Computed values

r2SCAN gives a neutral Zn vacancy in Ba4Rh2AuZn [P-6m2] (32-atom cell) a mean outward NN displacement Δr around the defect of 0.250 Å and a greatest distance moved by any host atom of 0.250 Å.

HSE06 gives neutral antisite aluminum on the copper sublattice (next to 4 Al, 6 Cu and 2 Ti) in AlCu$_{2}$Ti [P2/m] (36-atom cell, from the pure elements) (remark: doubtful: it includes the strain energy of another functional's geometry) a defect formation energy of -0.49 eV.

r2SCAN predicts that the (001) Ge$_{6}$MoNb$_{2}$ surface [C222] (13.4 Å film) has a surface energy per unit area of 1.67 J/m2.

SG4 gives aluminium nitride a theoretical largest E$_{g}$ near the Fermi energy of 4.058 eV and a theoretical gap between the highest occupied and lowest unoccupied levels of 4.058 eV. Experimentally, it has a band gap of 6.2 eV (wurtzite, 300 K, direct).